Simulation summary

SiO2(101) (α-cristobalite, 4.9 single silanols/nm²), reaction O-Al(NMe2)2* + H2O → O-Al(NMe2)(OH)* + HNMe2 (co-reactant's ligand exchange; following O-H* + Al(NMe2)3 → O-Al(NMe2)2* + HNMe2; the grafted Al is bonded to one O and one OH of the surface), calculated in a cell of 1.63 square nanometers
functional: rev-vdW-DF2//r2SCAN+rVV10
remark: r2SCAN+rVV10 missed its lab check on barriers; a barrierless path may exist
forward barrier from the adsorbed state: 0.01 eV
E(TS) − E(separated reactants): -0.75 eV
reverse barrier height measured from the adsorbed product state: 0.92 eV

SiCl2F* ⟶ SiCl2* + F* on the Si-terminated ZrSi2(021) surface (c < a < b)
functional: RPBE//rev-vdW-DF2
remark: not checked against measurements
surface reaction energy ΔE, each adsorbate in its own cell: -0.11 eV

Hf0.75Zr0.25O2:Mg (Pca2₁, 3.12% cation-site substitution, 1.56% of O sites vacant for charge balance), fully relaxed, one Hf23Zr8MgO63 SQS, uniform shift-across (SA) switching path through Pbcm, O passing through the cation planes
functional: r2SCAN meta-GGA
remark: not checked against measurements
transition-state energy for polarization switching, relative to the initial polar state: 160.9 meV per formula unit
E_reversed − E_initial (dopants fixed in place): -2.3 meV per formula unit
switched charge density along c divided by two (Ps): 67.6 μC/cm2

an extra W atom in hydrogenated amorphous silicon carbonitride (SiCN:H) with 39% H, charge +3, Fermi level at mid-gap, mean over cells' lowest sites
functional: HSE06 on r2SCAN geometries
remark: not checked against measurements; the glass is a bond-switching model; the glass settled further in some cells
solution energy (atomic W reference): 0.55 eV

cubic GaSb (No. 216), P substituting for Sb at the Ga core of a 90° Shockley partial, Burgers vector 1/6⟨112⟩, line along ⟨110⟩, glide plane (111), core structure: glide set, with the double-period reconstruction, one defect per 17.3 Å of line
functional: dielectric-dependent r2SCAN hybrid on r2SCAN geometries
remark: the same calculation in r2SCAN missed its lab check in Si; an electronic state is unsure
segregation energy to the dislocation for charge state 0, sign chosen so that positive means attraction: 0.27 eV

gas-phase dissociative electron attachment e⁻ + VH(NHMe)3 → V(NHMe)3 + H⁻
functional: ωB97M-V//ωB97X-D3(BJ)
remark: not checked against measurements
thermodynamic energy threshold E_thr at 0 K: 1.61 eV

Ir at the symmetric Σ17 [001] tilt grain boundary with (530) boundary plane in bcc Mo, solute on the Mo site 0.5 Å away from the interface plane, boundary area of 0.87 nm² per solute atom
functional: r2SCAN meta-GGA
remark: this method missed its lab check
E_seg relative to a substitutional site in bulk Mo (negative if bound): -1.35 eV

an As vacancy near the interface of Al2O3 on In-terminated InAs(001), 5.1 Å into the InAs from interface 1, the upper cation-terminated (001) face of InAs against Al2O3, at a site bonded to 4 In, Fermi level at the VBM of InAs, against grey As
functional: HISS
remark: one site in one model; not checked against measurements
defect formation energy in charge state +1: 2.54 eV
defect formation energy in charge state 0: 3.49 eV
defect formation energy in charge state -1: 4.26 eV
defect formation energy in charge state -2: 5.63 eV

aqueous cleavage of the Si-H bond of SiF3-H by F⁻ with NH4⁺, associative route in 1 M pre-associated etchant with 3 extra explicit solvent waters
functional: DLPNO-CCSD(T)/CBS//B3LYP-D4 plus ωB97M-V/SMD solvation
remark: this method missed its lab check; the change with temperature is unreliable
log10 of the Eyring rate constant per bond (s⁻¹) at 80 °C and 1 M preassociated etchant: 1.0

amorphous multicomponent oxide with In, Ga and Zn cations in a mole ratio of 1:2:1, O atom (bonded to 1 In and 2 Ga at 1.81 to 2.18 Å), pristine, quenched model 6
functional: r2SCAN with semicore states
remark: such values missed their lab check; a learned potential made the glass
¹⁷O NMR quadrupolar coupling parameter C_Q: 4.82 MHz

m-ZrO2, interstitial C atom (C_i), total spin moment of 1 μB in the -1 charge state and 0 μB in the -2 charge state, with a metastable structure in the -1 charge state
functional: HISS
remark: one charge is never the lowest (negative U); such barriers missed their lab check, and real ones can be far lower
classical electron-capture energy barrier from the crossing of the configuration-coordinate curves, initial charge -1: 0.27 eV
electron capture barrier from Marcus theory (initial charge state -1): 0.25 eV

tetragonal W5Si3 (No. 140), W5Si3 prototype, fully relaxed shear in the (110)[001] slip system
functional: RPBE
remark: the same calculation in r2SCAN missed its lab check
ideal shear strength (first maximum of the true stress): 14.5 GPa

cubic TaC (No. 225), interstitial Rh atom (Rh_i)
functional: optB86b-vdW on r2SCAN geometries
remark: not checked against measurements
Rh defect formation energy (reference: elemental bulk Rh): 8.23 eV

monolayer boron phosphide on a polar monolayer of α-In2Se3-type Ga2Se3, 2×2 on √3×√3 cells, rotated by 30°, the polar layer strained to fit, as the polar layer's dipole switches from away from boron phosphide to toward it
functional: rev-vdW-DF2 with spin-orbit coupling
remark: not checked against measurements
change in the valence band offset (boron phosphide's edge minus the polar layer's): -0.944 eV
change in the conduction band offset (boron phosphide's edge minus the polar layer's): -1.454 eV
change in the mean electrostatic potential at boron phosphide's atoms relative to the polar layer's: 0.967 V

orthorhombic Si2N2O (No. 36), vanadium dopant on a Si site, charge 0, spin 1/2, about C1 symmetry, nucleus: O with 1 Si at 1.62 Å and 1 V at 1.75 Å, 1.75 Å from the atom with the most spin
functional: r2SCAN on HSE06 geometries
¹⁷O quadrupolar coupling constant CQ: -2.80 MHz
Voronoi atomic spin population ρ: 0.006 electrons

monoclinic HfO2 (P21/c), Os on Hf's site, charge +2, spin 1, about C1 symmetry, nucleus: O with 1 Os at 2.02 Å and 3 Hf at 2.23 to 2.35 Å, 2.02 Å from the atom with the most spin
functional: r2SCAN on HSE06 geometries
¹⁷O quadrupolar coupling constant CQ: -5.45 MHz
Voronoi atomic spin population ρ: 0.095 electrons

amorphous multicomponent oxide with In, Ga and Zn cations in a mole ratio of 1:1:4, Ga atom (bonded to 4 O; 3.56 Å from the defect) at an O vacancy holding one H (charge +1; as H on metal; the missing O was bonded to 1 In and 3 Zn; nearest metals Zn at 1.8 Å, Zn at 1.8 Å, Zn at 2.0 Å, In at 2.4 Å and Ga at 3.6 Å)
functional: HSE06 on r2SCAN geometries
remark: such values missed their lab check; a learned potential made the glass; the sign means little, as η is near 1
⁷¹Ga quadrupole coupling C_Q (eQV_zz/h): 10.3 MHz

hexagonal ZrB2 (No. 191), cleavage along the (11-20) plane, AlB2-type, cleaved between atomic planes spaced 1.58 Å apart, both surfaces Zr/B-terminated
functional: r2SCAN meta-GGA
broken-bond density: 51.3 per nm²
longitudinal elastic constant normal to the plane: 575 GPa

CdI2-type HfS2, Bi dopant on a S site (Bi_S)
functional: r2SCAN+rVV10
remark: the spin is unsure
Bi site-projected magnetic moment inside the PAW augmentation sphere, defect charge +4: 0.20 μ_B
Bi site-projected magnetic moment inside the PAW augmentation sphere, defect charge +1: 0.81 μ_B
Bi site-projected magnetic moment inside the PAW augmentation sphere, defect charge 0: 0.43 μ_B

amorphous Ga-Zn oxide (Ga:Zn = 1:5), O atom (bonded to 1 Ga and 3 Zn at 1.90 to 2.15 Å), defect-free, quenched sample 7
functional: LAK on r2SCAN geometries
remark: such values missed their lab check; a learned potential made the glass; the sign means little, as η is near 1
¹⁷O NMR quadrupolar coupling parameter C_Q: 2.75 MHz

β-phase Si3N4(0001) with surface group densities of 6.0 nm⁻² (NH2) and 6.0 nm⁻² (NH), reaction Fe(CO)5 → Fe(CO)4* + CO (neutral ligand's displacement), cell cross-section 1.50 nm² parallel to the surface
functional: RPBE//r2SCAN+rVV10
remark: not checked against measurements
Ea (relative to the adsorbed state): 1.72 eV
apparent barrier referenced to separated reactants: 1.96 eV
reverse reaction barrier relative to the adsorbed product state: 0.33 eV
overall activation energy, largest rise from any state to a later one, with desorption included: 1.96 eV

Ir(111) (clean surface), ordered monolayer of the alcohol C12H26O (R-OH → RO* + ½ H2, R = dodecyl), 5.24 molecules/nm², 1 per cell
functional: rev-vdW-DF2
remark: not checked against measurements
work function of the bare surface: 5.79 eV

V interstitial in a-Si3N4, charge state +2, EF at midgap, averaged over the lowest-energy site of each cell
functional: HSE06 on r2SCAN geometries
remark: not checked against measurements; a learned potential made the glass; the guest binds to a flaw of the glass in some cells
solution energy (atomic V reference): -3.75 eV

cubic ScAl (No. 221), vacancy-assisted Mo migration, Al-substitutional, in a pair with V_Al, rich limits at Δμi = 0 or zero vacancy formation energy, whichever is reached first, without other compounds
functional: optB86b-vdW on r2SCAN geometries
remark: the same calculation in r2SCAN missed its lab check; the whole cell distorts, so it may depend on the cell's size; an upper bound; diffusion in real samples may be far faster
Q with thermal equilibrium vacancies (Sc-rich limit): 3.40 eV
Q with thermal equilibrium vacancies (Al-rich limit): 4.35 eV

HfZrO4 (Pc), La on Zr's site next to interstitial H, polar orthorhombic phase, Hf and Zr in alternate (001) planes, charge +1, spin 1/2, about C1 symmetry, nucleus: Hf with 7 O at 2.01 to 2.28 Å, 4.01 Å from the atom with the most spin
functional: DD-PBE0 on HSE06 geometries
remark: a lower, rearranged state exists
Voronoi atomic spin population ρ: 0.007 electrons

amorphous GeSe2, one Xe atom, at one cell's lowest site, centred 3.24 Å from the nearest atom of the undisturbed glass, closest contact Xe to Se 3.78 Å, at rest
functional: r2SCAN+rVV10
remark: a learned potential made the glass
xenon partial charge from Bader analysis: -0.01 e
maximum displacement d_max of any glass atom: 0.62 Å
glass strain energy: 0.14 eV

the reactant complex of the gas-phase ligand exchange Al(CH3)2Cl + SiH2I2 → Al(CH3)2I + SiH2ClI, singlet
functional: ωB97X-D3(BJ)
Al–Cl distance (bond broken in the reaction): 2.15 Å
bond order (Mayer) of the Al–Cl bond broken on going from reactants to products: 1.00
Si–I distance (bond broken in the reaction): 2.45 Å
bond order (Mayer) of the Si–I bond broken on going from reactants to products: 1.03
r_Al–I (bond formed during the reaction): 2.85 Å
Mayer bond order for the aluminum–iodine bond established in the course of the reaction: 0.34

amorphous multicomponent oxide with In, Ga and Zn cations in a mole ratio of 3:2:1, O atom (bonded to 2 Ga and 1 Zn; 2.81 Å from the defect) at an O vacancy holding one H (charge -1; as H on metal; the missing O was bonded to 2 In, 1 Ga and 1 Zn; nearest metals Ga at 1.9 Å, Zn at 2.1 Å, In at 2.2 Å, In at 2.4 Å and In at 3.6 Å)
functional: LAK on r2SCAN geometries
remark: such values missed their lab check; a learned potential made the glass; it may ionize in a larger cell; metals trap two of the electrons, and in HSE06 such forms are almost never as stable as charge +1
¹⁷O NMR quadrupolar coupling parameter C_Q: 5.60 MHz

bare β-Ga2O3(010), C atom (bonded to 3 H and N; one of 4 alike) of intact adsorbed SiMe2(NMe2)2, coverage 0.73 per nm²
functional: HSE06 ΔSCF on r2SCAN+rVV10 geometries
remark: not checked against measurements; the surface is metastable, as it has a lower form; at best metastable, as a reacted form is lower
carbon 1s core-level shift (CLS) vs. the C atom with 3 H and one N as nearest neighbours in the free SiMe2(NMe2)2 molecule: 1.05 eV

diamond(111) surface whose top C atoms each carry one H, ordered monolayer of the alkyne C6H10 (C-H* + R-C≡CH → C-CH=CHR*, R = butyl), 3.65 molecules/nm², 1 per cell
functional: rev-vdW-DF2
N_gauche in the tails: 0 per cell
average number of bonds to the surface: 1 per molecule
bond length from the molecule's C to the surface's C: 1.53 Å

bulk MgO (Fm-3m), etch reaction MgO(s) + 2 HCl(g) + 2 PEt3(g) → MgCl2(PEt3)2(g) + H2O(g)
functional: ωB97M-V//r2SCAN+rVV10
remark: only r2SCAN+rVV10 has a lab check's verdict
overall reaction energy per removed atom: -0.80 eV

amorphous In-Zn oxide (In:Zn = 5:1), O atom (bonded to 3 In and 1 Zn at 2.04 to 2.31 Å), defect-free, quenched sample 3
functional: r2SCAN with semicore states
remark: such values missed their lab check; a learned potential made the glass
¹⁷O NMR quadrupolar coupling parameter C_Q: -1.87 MHz